Crystal	Space group	Functional	Result
HoCo3Ga2	P6/mmm	DFT (r2SCAN)	gallium electric field gradient (V_zz) -9.92 ×10²¹ V/m²; quadrupole asymmetry parameter for gallium 0.82; magnitude of C_Q(Ga) 41.0 MHz; highest nuclear quadrupole resonance frequency of gallium 22.7 MHz
NaBiSe2	R-3m	r2SCAN+rVV10	sodium electric field gradient (V_zz) -0.093 ×10²¹ V/m²; quadrupole asymmetry parameter for sodium 0.00; magnitude of C_Q(Na) 0.233 MHz; highest nuclear quadrupole resonance frequency of sodium 0.117 MHz; bismuth electric field gradient (V_zz) 2.39 ×10²¹ V/m²; quadrupole asymmetry parameter for bismuth 0.00
Ag2Pd2RhO6	C2/m	DFT (r2SCAN)	silver electric field gradient (V_zz) -17.3 ×10²¹ V/m²; quadrupole asymmetry parameter for silver 0.01; rhodium electric field gradient (V_zz) -3.77 ×10²¹ V/m²; quadrupole asymmetry parameter for rhodium 0.04
CsAgZnCl4	P21/m	r2SCAN+rVV10	zinc electric field gradient (V_zz) 2.14 ×10²¹ V/m²; quadrupole asymmetry parameter for zinc 0.91; magnitude of C_Q(Zn) 6.31 MHz; highest nuclear quadrupole resonance frequency of zinc 1.69 MHz
Ca2RhO4	Cmmm	DFT (r2SCAN)	calcium electric field gradient (V_zz) -3.39 ×10²¹ V/m²; quadrupole asymmetry parameter for calcium 0.53; magnitude of C_Q(Ca) 3.34 MHz; highest nuclear quadrupole resonance frequency of calcium 0.695 MHz; rhodium electric field gradient (V_zz) 4.16 ×10²¹ V/m²; quadrupole asymmetry parameter for rhodium 0.57
V2Ni3	Cmcm	DFT (r2SCAN)	vanadium electric field gradient (V_zz) 0.41 ×10²¹ V/m²; quadrupole asymmetry parameter for vanadium 0.27; magnitude of C_Q(V) 0.513 MHz; highest nuclear quadrupole resonance frequency of vanadium 0.109 MHz
KPtGe2	Cmcm	DFT (r2SCAN)	potassium electric field gradient (V_zz) -1.86 ×10²¹ V/m²; quadrupole asymmetry parameter for potassium 0.74; magnitude of C_Q(K) 2.72 MHz; highest nuclear quadrupole resonance frequency of potassium 1.48 MHz; germanium electric field gradient (V_zz) -2.99 ×10²¹ V/m²; quadrupole asymmetry parameter for germanium 0.88
Cs2AuI6Br	I4/mmm	r2SCAN+rVV10	cesium electric field gradient (V_zz) 0.028 ×10²¹ V/m²; quadrupole asymmetry parameter for cesium 0.00; magnitude of C_Q(Cs) 0.0024 MHz; highest nuclear quadrupole resonance frequency of cesium 0.0005 MHz; bromine electric field gradient (V_zz) 76.0 ×10²¹ V/m²; quadrupole asymmetry parameter for bromine 0.00
Mg3Ni	Pnma	DFT (r2SCAN)	nickel electric field gradient (V_zz) 1.23 ×10²¹ V/m²; quadrupole asymmetry parameter for nickel 0.24; magnitude of C_Q(Ni) 4.83 MHz; highest nuclear quadrupole resonance frequency of nickel 2.44 MHz
La2Co2Zn	C2/c	DFT (r2SCAN)	lanthanum electric field gradient (V_zz) 11.5 ×10²¹ V/m²; quadrupole asymmetry parameter for lanthanum 0.95; magnitude of C_Q(La) 57.3 MHz; highest nuclear quadrupole resonance frequency of lanthanum 11.1 MHz; cobalt electric field gradient (V_zz) -1.89 ×10²¹ V/m²; quadrupole asymmetry parameter for cobalt 0.92
clinopyroxene CaZnGe2O6	-	DFT (r2SCAN)	calcium electric field gradient (V_zz) 3.01 ×10²¹ V/m²; quadrupole asymmetry parameter for calcium 0.70; magnitude of C_Q(Ca) 2.97 MHz; highest nuclear quadrupole resonance frequency of calcium 0.603 MHz; zinc electric field gradient (V_zz) -0.76 ×10²¹ V/m²; quadrupole asymmetry parameter for zinc 0.77
RaUSi2O8	Cmcm	DFT (r2SCAN)	radium electric field gradient (V_zz) 14.4 ×10²¹ V/m²; quadrupole asymmetry parameter for radium 0.62; uranium electric field gradient (V_zz) 84.9 ×10²¹ V/m²; quadrupole asymmetry parameter for uranium 0.15; silicon electric field gradient (V_zz) 1.46 ×10²¹ V/m²; quadrupole asymmetry parameter for silicon 0.52